Computed values

Crystal, Symmetry, System, experimental value, Method, Remark, Result
CuSO4·5H2O, P-1, r2SCAN+rVV10 optimized structure, -, r2SCAN0, -, calculated band gap E_g 6.2 eV
Ba3ZnSb2O9, P63/mmc, -, -, revPBE, "of the electrons alone, at long wavelengths", refractive index n 2.08; birefringence Δn 0.0471
hexagonal copper(II) sulfide, -, -, "formation enthalpy -53 kJ/mol, or -0.275 eV/atom (hexagonal)", BLYP, -, ΔH_f -0.2 eV per atom
filled skutterudite PrFe4P12, -, -, -, B3LYP, 4f moments left out, net spin moment 0.0 μB per atom
bcc Fe, Im-3m, -, "ordered moment 2.18 μB (for Fe, net of 3d and 4s parts, neutron diffraction)", r2SCAN+D3, -, site-resolved spin magnetic moment of Fe 2.79 μB
kamiokite (Fe2Mo3O8), -, -, -, revPBE, -, ΔH_f -1.5 eV per atom
calomel (mercurous chloride), -, -, "highest zone-centre phonon 270 cm⁻¹ (A1g symmetric Hg-Cl stretch, Raman)", vdW-DF2, without LO-TO splitting, ω_max(Γ) 233 cm⁻¹
KV4O10, Cmcm, -, -, PBE+D3, -, ΔH_f -2.3 eV per atom
rock-salt CaSe, Fm-3m, -, "smallest direct gap 4.9 eV (NaCl structure, 2 K, at X)", vdW-DF-cx, -, calculated E_g (direct) 2.93 eV
AlB2-type uranium diboride, -, -, "formation enthalpy -164.5 kJ/mol, or -0.5683 eV/atom (298 K)", "MACE-MPA-0 (a learned potential that was trained on PBE), at its own relaxed structure and not DFT's", -, ΔH_f -0.6 eV per atom
cubic cesium silver indium chloride, -, -, -, revTPSS, -, ΔH_f -1.4 eV per atom
half-Heusler HfCoSb, F-43m, -, -, hybrid DFT (HSE06), -, ΔH_f -0.6 eV per atom